At the DFT (PBE) level, BiZnBa2Sb in Ima2, orthorhombic shows an enthalpy of mixing ΔH_mix from the Ibam end members Ba2ZnBi2 and Ba2ZnSb2 of 2.097 meV atom⁻¹.